Calculated properties

formula, case, functional, remark, initial-state Ga 1s binding-energy shift (relative to its element's mean in the defect-free film) [eV], initial-state Ga 1s binding-energy shift (relative to the same atom without the defect) [eV]
non-crystalline Ga-Zn oxide of metal composition Ga:Zn = 5:1, "Ga atom (bonded to 5 O; 3.17 Å from the defect) at interstitial H (charge -1; as a hydroxyl; nearest metals Ga at 2.3 Å, Zn at 2.8 Å, Ga at 3.0 Å, Ga at 3.1 Å and Ga at 3.1 Å)", DFT-r2SCAN, "not checked against measurements; a learned potential made the glass; metals trap two of the electrons, and in HSE06 such forms are almost never as stable as charge +1; without the cell's charged background, about 0.2 eV higher per unit of positive charge; with the core hole its sign may differ", 0.07, 0.04
low-density amorphous InGaZnO₄ (5.24 g/cm³), "Ga atom (neighbours O at 1.80, 1.85, 1.87 and 1.99 Å; nearest metal Zn at 2.86 Å; 2.53 Å from the defect) at an O vacancy (charge +2; the missing O was bonded to 1 In, 1 Ga and 1 Zn; nearest metals In at 1.8 Å, Zn at 2.1 Å, Ga at 2.5 Å, Zn at 2.8 Å and Zn at 3.1 Å)", DFT-r2SCAN, "not checked against measurements; a learned potential made the glass; includes a lasting rearrangement of the glass; without the cell's charged background, about 0.2 eV higher per unit of positive charge; with the core hole its sign may differ", 0.56, 0.77